CoH(PF2)(PF3)* → Co(PF2)(PF3)* + H* on Al/Co-terminated CoAl(110) / harmonic transition-state theory on r2SCAN+rVV10//rev-vdW-DF2 (remark: the same calculation in rev-vdW-DF2 missed its lab check on barriers; the slab's lower magnetic state isn't used) / log10 of the forward rate constant in s⁻¹ (200 °C) 12.2 / log10 of the forward rate constant in s⁻¹ (300 °C) 12.4 / log10 of the forward rate constant in s⁻¹ (400 °C) 12.6 / log10 of the backward rate constant in s⁻¹ (300 °C, per site at unit coverages) 12.4
bond-breaking step MoO2Cl2* → MoOCl2* + O* on chlorine-precovered molybdenum (110), 5.3 Cl nm⁻², supercell area of 1.12 nm² / harmonic transition-state theory on rev-vdW-DF2 (remark: this method missed its lab check on clean surfaces' barriers; the layer rearranges into a higher form than its reference, and a lower one may exist; an adsorbed state may be short-lived; it may split as it lands; may be too fast, as any rise to the separated fragments isn't counted) / log10 of the forward rate constant in s⁻¹ (200 °C) 10.2 / log10 of the forward rate constant in s⁻¹ (300 °C) 10.6 / log10 of the forward rate constant in s⁻¹ (400 °C) 10.9